{"compound": "Ge2NZr6", "space_group": "P-31m, No. 162", "method": "DFT (PBEsol)", "atomic volume [Å^3/atom]": 19.9}
{"compound": "Al2AsBiH2Rb2", "space_group": "Pm, No. 6", "system": "uniaxial strain ε = -1.6% along [010]", "method": "DFT (PBEsol)", "atomic volume [Å^3/atom]": 25.3}
{"compound": "Ga2In5N8Sc", "space_group": "P3m1, No. 156", "method": "DFT (PBEsol)", "electron effective mass m* [m0]": 0.08}
{"compound": "O3Se", "space_group": "Cmcm, No. 63", "system": "at p = 2 GPa", "method": "r2SCAN meta-GGA", "electron effective mass m* [m0]": 0.62}
{"compound": "Pb7STe6", "space_group": "R-3m", "system": "at 2 GPa", "method": "r2SCAN meta-GGA", "cell length a [Å]": 4.503, "lattice parameter c [Å]": 77.07, "crystal density [g/cm³]": 8.275, "mean nearest-neighbour distance [Å]": 3.168, "minimum first-shell coordination distance d_min of Pb [Å]": 3.010, "longest Pb–neighbour distance in the first coordination sphere [Å]": 3.219}
{"compound": "In2NSn", "space_group": "P6_3/mmc, No. 194", "method": "r2SCAN meta-GGA", "atomic volume [Å^3/atom]": 20.1}
{"compound": "Mo5Ni2Ru3", "space_group": "Cm, No. 8", "system": "at p = 7.5 GPa", "method": "DFT (PBEsol)", "density of states within about 0.2 eV of the Fermi energy [states/eV per atom]": 0.923}
{"compound": "Cu5Fe", "space_group": "Cmmm", "method": "r2SCAN meta-GGA", "remark": "doubtful: two programs disagree under PBEsol", "density of states within about 0.2 eV of the Fermi energy [states/eV per atom]": 0.483, "maximum spin magnetic moment on a single atom [Bohr magnetons]": 3.126}